tetragonal Al₂PtNi (space group P4/mmm) by BEEF-vdW => lowest zone-center optical phonon frequency (negative if imaginary) 99.59 cm-1
rhombohedral NiPdO₂ (space group R-3m), -0.5% biaxial strain parallel to (0001) by DFT (LDA) => density of electronic states g(E) within roughly 0.2 eV on either side of the Fermi level 0.602 states/eV per atom, Fermi velocity averaged over the Fermi surface 3.177 10⁵ m/s, strain energy 0.655 meV per atom, mean biaxial stress (tension positive) -1.741 GPa
hexagonal La₂O (space group P6₃mc) by MS-PBEl => heat of formation -1.70 eV per atom
K3In2Br5 (space group I4/mmm) by DFT-PBEsol => heat of formation -1.39 eV per atom